DFT results

| formula | method | remark | −log K_a at 25 °C |
|---|---|---|---|
| reaction [Sc(OH)(H₂O)₅]²⁺ ⇌ [Sc(OH)₂(H₂O)₄]⁺ + H⁺ in aqueous solution | PBE0-D3(BJ)/SMD//B3LYP-D4 with 12 explicit outer waters | the same calculation in ωB97M-V/SMD missed its lab check; the method's mean absolute error on like measurements is 2.2 log units | 5.4 |